Computed values

Q: What does DFT-r2SCAN give for rhombohedral Hf₃TaC₂N₂ [R3̄m, #166]?
A: The volume is 11.6 A^3/atom.

Q: What does HISS give for Sr2WTiO6 [C2/m]?
A: The volume is 12.0 A^3/atom.

Q: What does optPBE-vdW give for rhombohedral Mg₄Pd₃Cu [R3̄m, #166]?
A: The volume is 16.1 A^3/atom.

Q: What does DFT-HSE06 give for SrBiFeTiO6 [R3] (remark: not the ground state)?
A: The volume is 12.3 A^3/atom.

Q: What does HSE12s give for TaW6Cu [P4/mmm]?
A: The volume is 15.7 A^3/atom.

Q: What does SG4 give for Cs3K3P2 [R-3m]?
A: The volume is 48.4 A^3/atom.

Q: What does PET-MAD-S 1.6 (machine-learned potential) give for orthorhombic CoVO₄ [Cmmm, #65] (+2% isotropic strain within the (100) plane)?
A: The volume is 9.3 A^3/atom.

Q: What does DFT (LDA) give for monoclinic C₁₀H₁₀Br₆IN₂P [C2/m, #12] (at p = 1 GPa)?
A: The volume is 13.6 A^3/atom.